Crystal	Case	Method	Remark	Energy change on moving the atom from the ninth layer to the top layer [eV]	Second-layer (first subsurface layer) segregation energy, referenced to the ninth layer, negative if favourable [eV]	Layer-9-to-layer-3 segregation energy, inter-row position, negative values favour segregation [eV]	Energy of the atom in the third layer under a dimer row relative to the ninth layer [eV]	ΔE(9→4) between dimer rows, negative when favorable [eV]	E<sub>seg</sub>(9→4), site below a dimer row, negative = favourable [eV]
Si(001)-(2×1):H at an in-plane strain of −1.5%	neutral Pb atom on Si's site, 2.29 nm² surface cell	ωB97M-V//r2SCAN+rVV10	r2SCAN+rVV10 missed its lab check	-0.12	-0.23	-0.29	0.07	-0.25	0.18